Task: estimate the r²SCAN with spin–orbit coupling result for MnPd₆Zn [P4/mmm, tetragonal].
Answer: magnetocrystalline anisotropy constant -0.057 MJ/m³ and magnetocrystalline anisotropy energy -0.042 meV per magnetic atom

Task: estimate the r²SCAN with spin–orbit coupling result for KCaCrBr₆ [P3̄1c, trigonal].
Answer: magnetocrystalline anisotropy constant -0.0087 MJ/m³ and magnetocrystalline anisotropy energy -0.016 meV per magnetic atom

Task: estimate the r²SCAN with spin–orbit coupling result for Zr₄V₃Mn₅ [Amm2, orthorhombic].
Answer: magnetocrystalline anisotropy constant 0.13 MJ/m³, magnetocrystalline anisotropy energy 0.021 meV per magnetic atom, magnetic anisotropy field H_K 1.2 T, κ (magnetic hardness) 1.44 and upper bound on (BH)_max 16 kJ/m³

Q: What does r²SCAN with spin–orbit coupling give for Mn₃Pd₁₂Sb [P4/mmm, tetragonal]?
A: The magnetocrystalline anisotropy constant is -0.11 MJ/m³ and the magnetocrystalline anisotropy energy is -0.055 meV per magnetic atom.

Task: estimate the r²SCAN with spin–orbit coupling result for Sc₃Fe₇Cu₂ [R3̄m, rhombohedral].
Answer: magnetocrystalline anisotropy constant -0.035 MJ/m³ and magnetocrystalline anisotropy energy -0.0054 meV per magnetic atom

Task: estimate the r²SCAN with spin–orbit coupling result for Mn₂ZnIn [P4/mmm, tetragonal].
Answer: magnetocrystalline anisotropy constant -0.41 MJ/m³ and magnetocrystalline anisotropy energy -0.085 meV per magnetic atom

Task: estimate the r²SCAN with spin–orbit coupling result for CoRuRh₂Ir₄ [P2/m, monoclinic].
Answer: magnetocrystalline anisotropy constant 1.28 MJ/m³ and magnetocrystalline anisotropy energy 0.87 meV per magnetic atom

Task: estimate the r²SCAN with spin–orbit coupling result for V₂S₃ [P2₁/m, monoclinic].
Answer: magnetocrystalline anisotropy constant 0.063 MJ/m³ and magnetocrystalline anisotropy energy 0.017 meV per magnetic atom

Q: What does r²SCAN with spin–orbit coupling give for MnCoRuZn [F4̄3m, cubic]?
A: The magnetocrystalline anisotropy constant is -1.12 MJ/m³ and the magnetocrystalline anisotropy energy is -0.18 meV per magnetic atom.

Task: estimate the r²SCAN with spin–orbit coupling result for FeNi₂Rh [I4/mmm, tetragonal].
Answer: magnetocrystalline anisotropy constant 0.77 MJ/m³, magnetocrystalline anisotropy energy 0.076 meV per magnetic atom, magnetic anisotropy field H_K 1.4 T, κ (magnetic hardness) 0.73 and upper bound on (BH)_max 366 kJ/m³

Q: What does r²SCAN with spin–orbit coupling give for FePd6Cu2 [C2/m]?
A: The magnetocrystalline anisotropy constant is 0.070 MJ/m³ and the magnetocrystalline anisotropy energy is 0.055 meV per magnetic atom.

Q: What does r²SCAN with spin–orbit coupling give for Fe₄Zn₃ [I4/mmm, tetragonal]?
A: The magnetocrystalline anisotropy constant is 1.06 MJ/m³ and the magnetocrystalline anisotropy energy is 0.15 meV per magnetic atom.

Task: estimate the r²SCAN with spin–orbit coupling result for Fe14AlSi [P4/mmm].
Answer: magnetocrystalline anisotropy constant 0.023 MJ/m³ and magnetocrystalline anisotropy energy 0.0019 meV per magnetic atom

Q: What does r²SCAN with spin–orbit coupling give for Mn₃Fe₃Si₂ [R3m, rhombohedral]?
A: The magnetocrystalline anisotropy constant is -1.64 MJ/m³ and the magnetocrystalline anisotropy energy is -0.16 meV per magnetic atom.

Q: What does r²SCAN with spin–orbit coupling give for V5Ga4 [I4/mmm]?
A: The magnetocrystalline anisotropy constant is -0.28 MJ/m³ and the magnetocrystalline anisotropy energy is -0.044 meV per magnetic atom.

Task: estimate the r²SCAN with spin–orbit coupling result for CuAl2-type FeGe₂.
Answer: magnetocrystalline anisotropy constant -0.27 MJ/m³ and magnetocrystalline anisotropy energy -0.071 meV per magnetic atom

Q: What does r²SCAN with spin–orbit coupling give for WCo₇ [P6̄m2, hexagonal]?
A: The magnetocrystalline anisotropy constant is -1.65 MJ/m³ and the magnetocrystalline anisotropy energy is -0.13 meV per magnetic atom.

Task: estimate the r²SCAN with spin–orbit coupling result for MnNi₉Sb₂ [P4/mmm, tetragonal].
Answer: magnetocrystalline anisotropy constant 0.42 MJ/m³, magnetocrystalline anisotropy energy 0.19 meV per magnetic atom, magnetic anisotropy field H_K 2.1 T, κ (magnetic hardness) 1.46 and upper bound on (BH)_max 49 kJ/m³

Q: What does r²SCAN with spin–orbit coupling give for Hf₃Co₂NiGa₃ [P6̄2m, hexagonal]?
A: The magnetocrystalline anisotropy constant is -0.61 MJ/m³ and the magnetocrystalline anisotropy energy is -0.26 meV per magnetic atom.

Q: What does r²SCAN with spin–orbit coupling give for GdSeF [P4/nmm, tetragonal]?
A: The magnetocrystalline anisotropy constant is 0.75 MJ/m³ and the magnetocrystalline anisotropy energy is 0.26 meV per magnetic atom.

Task: estimate the r²SCAN with spin–orbit coupling result for MnRhSi [P6̄2m, hexagonal].
Answer: magnetocrystalline anisotropy constant -0.63 MJ/m³ and magnetocrystalline anisotropy energy -0.16 meV per magnetic atom

Task: estimate the r²SCAN with spin–orbit coupling result for VRuP [P6̄2m, hexagonal].
Answer: magnetocrystalline anisotropy constant 0.29 MJ/m³ and magnetocrystalline anisotropy energy 0.072 meV per magnetic atom

Task: estimate the r²SCAN with spin–orbit coupling result for NbV₄Cr₅ [P4/mmm, tetragonal].
Answer: magnetocrystalline anisotropy constant -0.14 MJ/m³

Q: What does r²SCAN with spin–orbit coupling give for ScCoAs₂ [P4/nmm, tetragonal]?
A: The magnetocrystalline anisotropy constant is -0.14 MJ/m³ and the magnetocrystalline anisotropy energy is -0.058 meV per magnetic atom.